| compound | symmetry | theory | average volume per atom [Å³ per atom] |
|---|---|---|---|
| K$_2$Dy$_2$NpSe$_6$ | C2/m | r2SCAN+rVV10 | 30.9 |
| ZnCoTe$_3$O$_8$ | C2 | r2SCAN+U | 14.7 |
| ordered Ba$_{0.5}$Sr$_{0.375}$Ca$_{0.125}$ | C2/m | r²SCAN | 60.3 |
| La$_8$Sb$_3$Te$_4$Se | R$\bar{3}$m | r2SCAN+rVV10 | 33.5 |